crystal	symmetry	system	functional	remark	result
B2 iron monoaluminide	-	Ir_Al center, site fraction 1/16	DFT-PBEsol	-	density of states N(E) averaged over approximately E_F ± 0.4 eV 1.129 states/eV per atom; spin polarisation in the vicinity of the Fermi level -47.16 %; total spin moment per cell 10.41 μ_B; highest spin magnetic moment among all atomic sites 0.707 μ_B
Ca5InGa2	Fmmm	neutral In-on-Ca antisite (14-fold site), 32-atom cell	hybrid DFT (HSE06)	-	density of states N(E) averaged over approximately E_F ± 0.4 eV 0.509 states/eV per atom
Mg5CuZn4	#123	Vac_Mg (q = 0) center (site 3 of 3), 40-atom supercell	hybrid DFT (HSE06)	-	density of states N(E) averaged over approximately E_F ± 0.4 eV 0.270 states/eV per atom
Ta3TiC2Sn2	#156	Vac_C (q = 0) center (next to 6 Ta), 32-atom supercell	v2-sregTM	-	density of states N(E) averaged over approximately E_F ± 0.4 eV 0.524 states/eV per atom
Pt7PdGe3Si5	#6	Vac_Si (q = 0) center (site 4 of 5), 32-atom supercell	hybrid DFT (HSE06)	-	density of states N(E) averaged over approximately E_F ± 0.4 eV 0.180 states/eV per atom
TaNb3W2C3	#156	W_Ta (q = 0) center, 36-atom supercell	DFT (LDA)	-	density of states N(E) averaged over approximately E_F ± 0.4 eV 0.402 states/eV per atom
BaCaZn	P4/nmm	Cu substituting for Zn, 1 in 8	vdW-DF2	-	density of states N(E) averaged over approximately E_F ± 0.4 eV 1.047 states/eV per atom
PdAu4Al	#38	-	DFT (LDA)	-	density of states N(E) averaged over approximately E_F ± 0.4 eV 0.333 states/eV per atom
Li3LaNb4O12	#204	Zr_Nb center, site fraction 1/8	hybrid DFT (HSE06)	-	density of states N(E) averaged over approximately E_F ± 0.4 eV 0.142 states/eV per atom
NbV4Fe5	#123	Ru_Fe center (14-fold site), site fraction 1/20	TM	doubtful	density of states N(E) averaged over approximately E_F ± 0.4 eV 1.074 states/eV per atom; spin polarisation in the vicinity of the Fermi level 36.71 %; total spin moment per cell 17.35 μ_B; highest spin magnetic moment among all atomic sites 1.591 μ_B
TaVMo8Si6	#5	Va_Si (q = 0) center (next to 8 Mo and 2 Si), 32-atom supercell	hybrid DFT (HSE06)	-	density of states N(E) averaged over approximately E_F ± 0.4 eV 0.501 states/eV per atom
yttrium dicarbide (YC2)	#12	N_C center (next to 1 C), site fraction 1/16	DFT (r2SCAN)	-	density of states N(E) averaged over approximately E_F ± 0.4 eV 0.133 states/eV per atom